{"compound": "(320) cubic metallic rhodium surface", "space_group": "Fm-3m, cubic", "system": "miscut from (110), without reconstruction", "measured": "Rh (Fm-3m): work function 5.03 eV (photoelectric)", "method": "r2SCAN+rVV10 on rescaled PBEsol geometries", "remark": "not checked against measurements; run without spin, though a magnetic state lies lower", "work function Φ [eV]": 4.6}